Computed values

HSE12 gives HfPt₂Au (P4/mmm, tetragonal) a calculated electronic band gap of 0.0 eV.

DFT (r2SCAN) gives Ti₂MoCr₃ (P4/mmm, tetragonal) a calculated electronic band gap of 0.0 eV.

HISS predicts that Co₂PdSe₄ (C2/m, monoclinic) has a calculated electronic band gap of 0.0 eV.

WC gives the (110) Mg₅Hf₃ surface (P4/mmm, tetragonal) (d_slab = 4.4 Å) a calculated electronic band gap of 0.0 eV.

hybrid DFT (HSE06) predicts that the (100) Ba₄Sr₄Ca₅ surface (I4/m, tetragonal) (d_slab = 22.2 Å) has a calculated electronic band gap of 0.0 eV.

HISS predicts that the (11-20) Mg₂Cd₃S₅ surface (R-3m, rhombohedral) (d_slab = 3.8 Å) has a calculated electronic band gap of 2.8 eV.

hybrid DFT (HSE06) predicts that the (100) Rb₂KTcO₄ surface (I-4, tetragonal) (d_slab = 6.3 Å) has a calculated electronic band gap of 2.0 eV.

DFT-PBEsol predicts that CuBiS₂ (R-3m, rhombohedral) has a calculated electronic band gap of 0.7 eV. Experiment gives CuBiS2 (Pnma) a band gap of 1.65 eV (approximate value).